Simulation summary

crystal  symmetry  system  theory  50% thermal conductivity accumulation frequency [cm-1]  90% thermal conductivity accumulation frequency [cm-1]
Ca5MnSe6  C2/m  at 600 K  r2SCAN+rVV10  51  144